First-principles data

With HSE06, we obtain for the Ir_Zr defect in m-zirconium dioxide (charge -2, spin 1/2, about C1 symmetry, nucleus: Zr with 7 O at 2.05 to 2.34 Å, 3.63 Å from the atom with the most spin) (remark: not checked against measurements; this charge is never the stable one; the sign means little, as η is near 1) a ⁹¹Zr quadrupole coupling constant C_Q of 28.7 MHz and a η_EFG of 0.91.